ZnAsP (P21, No. 4) by HSE06 -> static dielectric constant 9.7
Ho2TiO5 (Pnma) by r2SCAN -> static dielectric constant 14.5
CaAg2S2 (P-3m1, No. 164) by r2SCAN -> static dielectric constant 14.5
Be2Al2S5 (C2, No. 5) by r2SCAN -> static dielectric constant 7.3
sodium sulfate (C2, No. 5) by r2SCAN -> static dielectric constant 5.8; vs experiment: Na2SO4 (Fddd): static permittivity 7.9 (298 K)
Hg2SnBr6 (P-1, No. 2) by r2SCAN+rVV10 -> static dielectric constant 15.3
YBr4O(ClO2) (Pc) by r2SCAN+rVV10 -> static dielectric constant 10.6
delafossite AgTaN2 (R-3m) by r2SCAN+rVV10 -> static dielectric constant 95.6
CdI2-type GeI2 (P-3m1) by r2SCAN+rVV10 -> static dielectric constant 42.5
BST50 (Pmm2, No. 25) by r2SCAN -> static dielectric constant 101.9; vs experiment: Ba0.5Sr0.5TiO3 (alloy, Pm-3m): static permittivity 1164 (ceramic, 298 K)
Cs2ZrSeCl4 (Cmcm, No. 63) by r2SCAN -> static dielectric constant 11.0
rock-salt MgS (Fm-3m) by r2SCAN -> static dielectric constant 14.5; vs experiment: static permittivity 11 (rock salt)
NaBaOsH7 (C2221, No. 20) by r2SCAN -> static dielectric constant 8.8
LiSnP (P63mc) by r2SCAN -> static dielectric constant 20.5
MoO2Cl2·H2O (Pmn21, No. 31) by r2SCAN+rVV10 -> static dielectric constant 6.2
LiLaO(OH)2 (P21/m) by HSE06 -> static dielectric constant 7.2